amorphous In-Ga-Zn oxide (In:Ga:Zn = 1:1:4), Zn atom (bonded to 5 O; 2.42 Å from the defect) at interstitial H (charge -1; as a hydroxyl; nearest metals Zn at 2.2 Å, Zn at 2.4 Å, Zn at 2.4 Å, Ga at 2.6 Å and In at 2.9 Å) | r2SCAN meta-GGA (remark: such values missed their lab check; a learned potential made the glass; it may ionize in a larger cell; metals trap two of the electrons, and in HSE06 such forms are almost never as stable as charge +1; the sign means little, as η is near 1) | quadrupole coupling C_Q of ⁶⁷Zn: 14.9 MHz | field-gradient asymmetry η: 0.96